Calculated properties

low-density a-InGaZnO4 (ρ = 4.75 g/cm³), Zn atom (bonded to 4 O; 2.71 Å from the defect) at an O vacancy holding one H (charge -1; as H on metal; the missing O was bonded to 3 In; nearest metals In at 1.6 Å, In at 1.9 Å, In at 2.1 Å, Zn at 3.0 Å and Zn at 3.3 Å) by LAK on r2SCAN geometries (remark: such values missed their lab check; a learned potential made the glass; it may ionize in a larger cell; metals trap two of the electrons, and in HSE06 such forms are almost never as stable as charge +1) → QCC C_Q for Zn-67 38.8 MHz